First-principles data

Formula  Space group  System  observed  Theory  Remark  Result
Co-Rh-Zn compound Co4Rh5Zn  P4/mmm, No. 123  -  -  DFT-PBEsol  -  density of states within about 0.2 eV of the Fermi level 1.517 states/eV per atom; spin polarisation near the Fermi level -0.97 %; largest spin moment on one atom 1.534 μB
lanthanum nickel oxide La2NiO4  I4/mmm, No. 139  [100], [001] shear strain component = +3.6%  unstrained La2NiO4 (phase not stated): ordered moment 1.68 μB (for Ni, neutron diffraction)  DFT-PBEsol  not the ground state  density of states within about 0.2 eV of the Fermi level 0.262 states/eV per atom; spin polarisation near the Fermi level -57.79 %; largest spin moment on one atom 0.363 μB
TiRh2Al  Fm-3m  -  -  DFT (LDA)  -  density of states within about 0.2 eV of the Fermi level 0.858 states/eV per atom; mean Fermi velocity 2.540 10⁵ m/s
Zr2Ti4GeAs2  Amm2  at 1.5 GPa  -  WC  -  density of states within about 0.2 eV of the Fermi level 0.540 states/eV per atom
Ag2HgPbS2Te2  C2, No. 5  -1% uniaxial strain parallel to [010]  -  DFT-PBEsol  -  density of states within about 0.2 eV of the Fermi level 0.252 states/eV per atom; energy relative to the unstrained cell 0.160 meV/atom; uniaxial stress, positive in tension -0.179 GPa
WRu8  I4/mmm  -  -  DFT-r2SCAN  -  density of states within about 0.2 eV of the Fermi level 1.067 states/eV per atom
Sr-Au-Zn compound Sr4AuZn3  Pmm2, No. 25  -  -  DFT-r2SCAN  -  density of states within about 0.2 eV of the Fermi level 0.744 states/eV per atom; shear modulus (Hill average) 11.57 GPa; Young's modulus (Hill average) 30.69 GPa; Poisson's ratio (Hill average) 0.326; longitudinal speed of sound in a polycrystal 2.990 km/s; transverse speed of sound in a polycrystal 1.520 km/s
CoNi3SiGe  P3m1, No. 156  under 6 GPa pressure  -  WC  -  density of states within about 0.2 eV of the Fermi level 0.557 states/eV per atom
Ta-Co-Al compound TaCo5Al4  P4/mmm, No. 123  -  -  DFT (LDA)  -  density of states within about 0.2 eV of the Fermi level 0.401 states/eV per atom
yttrium gallium tin nitride Y2Ga2Sn2N  I4/mmm, No. 139  with the lattice vectors of Y2Ga2Ge2N  -  DFT-PBEsol  -  density of states within about 0.2 eV of the Fermi level 0.408 states/eV per atom
In2AlAs2Sb  P-3m1, No. 164  -  -  AM05  -  density of states within about 0.2 eV of the Fermi level 0.470 states/eV per atom
Fe-Ni compound Fe2Ni  Immm, No. 71  (010) biaxial strain, ε = +2%  -  DFT-r2SCAN  doubtful: it relaxed to a cell whose proportions differ from the given one's by over 8%  density of states within about 0.2 eV of the Fermi level 0.644 states/eV per atom; mean Fermi velocity 3.989 10⁵ m/s; spin polarisation near the Fermi level -59.77 %; largest spin moment on one atom 2.925 μB; energy relative to the unstrained cell 3.841 meV/atom; mean in-plane stress, positive in tension 2.510 GPa
Nb2Ta3Mo4  P-3m1  on the lattice of Nb2W3Mo4  -  TM  -  density of states within about 0.2 eV of the Fermi level 0.700 states/eV per atom
magnesium cobalt nickel boride MgCoNi2B  P4/mmm, No. 123  -  -  vdW-DF  doubtful: the average over energy may be far from the value at the Fermi level itself, and can even change the other way  density of states within about 0.2 eV of the Fermi level 0.402 states/eV per atom
A15 Ti3Ir  Pm-3n  +2% uniaxial strain along [001], other dimensions held  -  r²SCAN+SOC  -  density of states within about 0.2 eV of the Fermi level 1.256 states/eV per atom; energy relative to the unstrained cell 3.582 meV/atom; uniaxial stress, positive in tension 3.741 GPa
Hf-Mo-Cd compound Hf2MoCd  P4/mmm, No. 123  with the lattice vectors of Hf2MoIn  -  DFT-r2SCAN  -  density of states within about 0.2 eV of the Fermi level 0.708 states/eV per atom; mean Fermi velocity 3.833 10⁵ m/s; shear modulus (Hill average) 48.81 GPa; Young's modulus (Hill average) 129.1 GPa; elastic constant C11 203.6 GPa; elastic constant C12 96.42 GPa
Mo-Cu compound MoCu3  Pm-3n, No. 223  -  -  optB88-vdW  -  density of states within about 0.2 eV of the Fermi level 0.776 states/eV per atom; spin polarisation near the Fermi level -25.77 %; largest spin moment on one atom 1.929 μB
Cr-Fe compound Cr2Fe  Fmmm, No. 69  -  -  DFT-r2SCAN  -  density of states within about 0.2 eV of the Fermi level 0.680 states/eV per atom; mean Fermi velocity 4.201 10⁵ m/s; spin polarisation near the Fermi level 19.64 %; largest spin moment on one atom 2.482 μB
Hf2Mn3Fe  R-3m  +1.5% biaxial strain in the (10-10) plane  -  DFT-r2SCAN  -  density of states within about 0.2 eV of the Fermi level 0.594 states/eV per atom; spin polarisation near the Fermi level 27.95 %; largest spin moment on one atom 2.140 μB
lanthanum scandium oxide LaScO  P4/nmm, No. 129  -  -  DFT-r2SCAN  -  density of states within about 0.2 eV of the Fermi level 0.859 states/eV per atom; shear modulus (Hill average) 22.73 GPa; Young's modulus (Hill average) 59.85 GPa; elastic constant C11 92.66 GPa; elastic constant C12 49.20 GPa; elastic constant C13 28.76 GPa
Mo-W-Ir-Co compound MoWIr2Co4  Amm2, No. 38  -  -  DFT-PBEsol  -  density of states within about 0.2 eV of the Fermi level 0.795 states/eV per atom; spin polarisation near the Fermi level 5.39 %; largest spin moment on one atom 0.480 μB
niobium vanadium carbide NbV2C2  R-3m, No. 166  -  -  optB88-vdW  -  density of states within about 0.2 eV of the Fermi level 0.534 states/eV per atom
Mn-Pt-Cu compound MnPtCu2  P4/mmm, No. 123  under 2.5 GPa pressure  -  BEEF-vdW  -  density of states within about 0.2 eV of the Fermi level 0.322 states/eV per atom; mean Fermi velocity 5.716 10⁵ m/s; spin polarisation near the Fermi level -35.12 %; largest spin moment on one atom 3.940 μB
niobium zirconium tungsten carbide NbZrW2C4  P2/m, No. 10  -  -  DFT-r2SCAN  -  density of states within about 0.2 eV of the Fermi level 0.338 states/eV per atom; shear modulus (Hill average) 212.7 GPa; Young's modulus (Hill average) 523.7 GPa; Poisson's ratio (Hill average) 0.231; longitudinal speed of sound in a polycrystal 7.372 km/s; transverse speed of sound in a polycrystal 4.359 km/s